Computed values

r2SCAN meta-GGA predicts that Ti on the Si site at the Σ11 (113)[1-10] symmetric tilt grain boundary in fluorite NiSi2 (solute concentration at the boundary of 1 atom/0.72 nm²) (remark: not checked against measurements; the cut leaves faces that lie above the crystal's plain ones) has a Rice-Wang change in the work of separation per solute atom (negative if embrittling) (solute left where the cleavage finds it) of 2.07 eV, a change in the work of separation per area (solute left where the cleavage finds it) of 0.46 J/m² and a free-surface segregation energy from a substitutional site in bulk NiSi2 (negative if bound) (solute left where the cleavage finds it) of 0.74 eV.
RPBE predicts that B impurity at the fcc-Cu Σ13(320)[001] STGB (solute concentration at the boundary of 1 atom/0.69 nm²) (remark: only its sign in r2SCAN was checked against measurements) has a Rice-Wang change in the work of separation per solute atom (negative if embrittling) (solute at its most stable site on either fracture surface) of 0.53 eV.
RPBE predicts that P replacing Ru at the coincidence interface between RuAl(110) and Ti(0001) (solute coverage 1 atom per 1.26 nm², 10:18 coincidence cell, 5.3° rotation, Ti strained -2.2% and -4.2%) (remark: the same calculation in r2SCAN missed its lab check; an idealized interface, with no sites tried inside the Ti; the conductor would break within itself first) has a Rice-Wang change in the work of separation per solute atom (negative if embrittling) (solute on the Ti fracture surface) of -2.10 eV.
r2SCAN+rVV10 gives Ru at the Ir(111)/bilayer graphene coincidence interface (1 solute per 0.83 nm², 13:16 surface-cell coincidence, twist 13.9°, graphene strain -0.5% and -0.5%) (remark: the same calculation in r2SCAN missed its lab check; an idealized interface, with no sites tried inside the graphene) a Rice-Wang change in the work of separation per solute atom (negative if embrittling) (solute on the graphene fracture surface) of 5.54 eV and a change in the work of separation per area (solute on the graphene fracture surface) of 1.07 J/m².
rev-vdW-DF2 gives In at the coherent interface of Cu(111) with two sheets of h-BN (one solute atom per 0.66 nm², matched at 1:1 surface cells, rotated by 0°, BN strained by 0.7% and 0.7%) (remark: the same calculation in r2SCAN missed its lab check; an idealized interface, with no sites tried inside the BN) a Rice-Wang change in the work of separation per solute atom (negative if embrittling) (solute on the Cu fracture surface) of -0.31 eV.
GGA-PBEsol gives Ti replacing Ni at the coincidence interface between NiAl(110) and Ru(0001) (solute coverage 1 atom per 0.93 nm², 8:15 coincidence cell, 30° rotation, Ru strained -0.2% and -2.2%) (remark: the same calculation in r2SCAN missed its lab check; an idealized interface, with no sites tried inside the Ru; the conductor would break within itself first) a Rice-Wang change in the work of separation per solute atom (negative if embrittling) (solute on the NiAl fracture surface) of 1.00 eV.
RPBE predicts that Si substituting for Ni at the metastable form of the coincidence interface of NiAl(110) with N-terminated wurtzite AlN(000-1) (one solute atom per 0.93 nm², matched at 8:11 surface cells, rotated by 12.4°, AlN strained by 3.7% and -2.7%) (remark: the same calculation in r2SCAN missed its lab check; an idealized interface, with no sites tried inside the AlN; the clean interface may be only metastable; the conductor would break within itself first; the fracture surfaces are metastable; includes a transfer of charge that parted faces wouldn't have) has a Rice-Wang change in the work of separation per solute atom (negative if embrittling) (solute on the AlN fracture surface) of -3.26 eV.
RPBE predicts that Re at the Mo(110)/Ti(0001) coincidence interface (solute coverage 1 atom per 1.05 nm², 15:14 coincidence cell, 0.4° rotation, Ti strained 1.4% and -0.6%) (remark: the same calculation in r2SCAN missed its lab check; an idealized interface, with no sites tried inside the Ti; the partner has distorted; a lower, rearranged form isn't counted; may depend strongly on the coverage; the host has moments that may be an artifact) has a Rice-Wang change in the work of separation per solute atom (negative if embrittling) (solute on the Mo fracture surface) of 1.22 eV.
r2SCAN meta-GGA predicts that P segregant at the Ti-terminated Cu(111)/TiN(111) coincidence interface (area per solute 0.66 nm², supercell with 4:3 surface cells, rotation angle 30°, in-plane strains in TiN of -2.4% and -2.4%) (remark: this method missed its lab check; an idealized interface, with no sites tried inside the TiN; the conductor would break within itself first) has a Rice-Wang change in the work of separation per solute atom (negative if embrittling) (solute on the TiN fracture surface) of -1.20 eV and a change in the work of separation per area (solute on the TiN fracture surface) of -0.29 J/m².
GGA-PBEsol predicts that Mn substituting for Si at the Σ9 (221)[1-10] symmetric tilt grain boundary in fluorite CoSi2 (solute concentration at the boundary of 1 atom/1.27 nm²) (remark: not checked against measurements) has a Rice-Wang change in the work of separation per solute atom (negative if embrittling) (solute at its most stable site on either fracture surface) of 0.47 eV.
GGA-PBEsol gives Mg_Al at the Σ5 (310)[001] STGB in L1₂ Al3Sc (solute concentration at the boundary of 1 atom/1.06 nm²) (remark: not checked against measurements) a Rice-Wang change in the work of separation per solute atom (negative if embrittling) (solute at its most stable site on either fracture surface) of -0.28 eV.
GGA-PBEsol predicts that Sb at the coincidence boundary between Mo (110) and TiN (001) (area per solute 0.84 nm², supercell with 12:10 surface cells, rotation angle 26.2°, in-plane strains in TiN of -1.9% and -4.1%) (remark: the same calculation in r2SCAN missed its lab check; an idealized interface, with no sites tried inside the TiN; the fracture surfaces are metastable) has a Rice-Wang change in the work of separation per solute atom (negative if embrittling) (solute on the Mo fracture surface) of -2.40 eV.
RPBE gives Ge at the coincidence interface of Rh(111) with Al-terminated α-Al2O3(0001) (one solute atom per 0.75 nm², matched at 3:1 surface cells, rotated by 30°, Al2O3 strained by -2.2% and -2.2%) (remark: the same calculation in r2SCAN missed its lab check; an idealized interface, with no sites tried inside the Al2O3; the cell's two interfaces act on each other across the thin layer) a Rice-Wang change in the work of separation per solute atom (negative if embrittling) (solute on the Rh fracture surface) of -0.52 eV.
GGA-PBEsol gives Ni in hcp Ru at the symmetric tilt grain boundary with boundary plane (11-24) and rotation axis [1-100] (solute concentration at the boundary of 1 atom/0.65 nm²) (remark: only its sign in r2SCAN was checked against measurements) a Rice-Wang change in the work of separation per solute atom (negative if embrittling) (solute at its most stable site on either fracture surface) of -0.62 eV.
GGA-PBEsol gives B substituting for Si at the coincidence interface of Si-terminated CoSi2(111) with Ti(0001) (one solute atom per 0.86 nm², matched at 7:12 surface cells, rotated by 10.9°, Ti strained by -2.2% and -2.2%) (remark: the same calculation in r2SCAN missed its lab check; an idealized interface, with no sites tried inside the Ti; the partner has distorted; the fracture surfaces are metastable; may depend strongly on the coverage; the interface was relaxed in a higher electronic state; the conductor would break within itself first) a Rice-Wang change in the work of separation per solute atom (negative if embrittling) (solute on the Ti fracture surface) of 1.24 eV.
GGA-PBEsol gives RhAl (CsCl prototype), Σ3 (112)[1-10] symmetric tilt grain boundary, Sn on Rh site (solute concentration at the boundary of 1 atom/0.87 nm²) (remark: not checked against measurements) a Rice-Wang change in the work of separation per solute atom (negative if embrittling) (solute at its most stable site on either fracture surface) of -3.51 eV.
r2SCAN meta-GGA gives P substituting for Cu at the coincidence interface of Al-terminated θ-CuAl2(001) with Ti(0001) (solute coverage 1 atom per 1.08 nm², 3:15 coincidence cell, 15° rotation, Ti strained 0.1% and -3.6%) (remark: this method missed its lab check; an idealized interface, with no sites tried inside the Ti; the partner has distorted; the host has moments that may be an artifact; the interface was relaxed in a higher electronic state; the conductor would break within itself first; the fracture surfaces are metastable) a Rice-Wang change in the work of separation per solute atom (negative if embrittling) (solute on the CuAl2 fracture surface) of 0.73 eV and a change in the work of separation per area (solute on the CuAl2 fracture surface) of 0.11 J/m².
r2SCAN meta-GGA predicts that Zr at the fcc Rh Σ9 (221)[1-10] symmetric tilt GB (solute concentration at the boundary of 1 atom/0.87 nm²) (remark: only its sign was checked against measurements; the host has moments that may be an artifact) has a Rice-Wang change in the work of separation per solute atom (negative if embrittling) (solute at its most stable site on either fracture surface) of -0.07 eV and a change in the work of separation per area (solute at its most stable site on either fracture surface) of -0.01 J/m².
r2SCAN meta-GGA gives carbon impurity at the CSL Σ5 (210)[001] symmetric tilt boundary in fcc gold (solute concentration at the boundary of 1 atom/0.76 nm²) (remark: only its sign was checked against measurements) a Rice-Wang change in the work of separation per solute atom (negative if embrittling) (solute left where the cleavage finds it) of -0.29 eV and a change in the work of separation per area (solute left where the cleavage finds it) of -0.06 J/m².
GGA-PBEsol gives Ge at the Σ11 (332)[1-10] symmetric tilt grain boundary in bcc Mo (one solute atom per 0.93 nm²) (remark: only its sign in r2SCAN was checked against measurements) a Rice-Wang change in the work of separation per solute atom (negative if embrittling) (solute at its most stable site on either fracture surface) of -1.35 eV.
RPBE gives the H interstitial at the coincidence-lattice interface between C54 TiSi2(001) and N-terminated TiN(111) (area per solute 1.38 nm², commensurate at 7:19 surface cells, twist angle of 4.2°, in-plane strains of -3.1% and -3.6% in TiN, lattice axes labelled a < b < c) (remark: the same calculation in r2SCAN missed its lab check; an idealized interface, with no sites tried inside the TiN; the fracture surfaces are metastable; the host has moments that may be an artifact; the conductor would break within itself first) a Rice-Wang change in the work of separation per solute atom (negative if embrittling) (solute on the TiSi2 fracture surface) of -1.20 eV.
RPBE predicts that P substituting for Al at the coincidence interface of IrAl(110) with Ta-terminated WC-type TaN(0001) (area per solute 1.14 nm², supercell with 9:16 surface cells, rotation angle 5.9°, in-plane strains in TaN of -0.4% and -4.2%) (remark: the same calculation in r2SCAN missed its lab check; an idealized interface, with no sites tried inside the TaN; the conductor would break within itself first) has a Rice-Wang change in the work of separation per solute atom (negative if embrittling) (solute on the IrAl fracture surface) of -0.60 eV.
GGA-PBEsol gives Al substituting for Co at the coincidence interface of B20 CoSi(001) with Ti-terminated TiN(111) (one solute atom per 1.15 nm², matched at 6:15 surface cells, rotated by 0°, TiN strained by 1.5% and -2.4%) (remark: the same calculation in r2SCAN missed its lab check; an idealized interface, with no sites tried inside the TiN; the interface was relaxed in a higher electronic state; the conductor would break within itself first) a Rice-Wang change in the work of separation per solute atom (negative if embrittling) (solute on the TiN fracture surface) of 1.10 eV.
RPBE predicts that Mn-segregated Ru(0001)/α-quartz SiO2(0001) coincidence interface, O-terminated (area per solute 0.82 nm², supercell with 13:4 surface cells, rotation angle 13.9°, in-plane strains in SiO2 of -0.9% and -0.9%) (remark: the same calculation in r2SCAN missed its lab check; an idealized interface, with no sites tried inside the SiO2; the fracture surfaces are metastable; the bare oxygen-rich face may have a lower form) has a Rice-Wang change in the work of separation per solute atom (negative if embrittling) (solute on the Ru fracture surface) of 0.66 eV.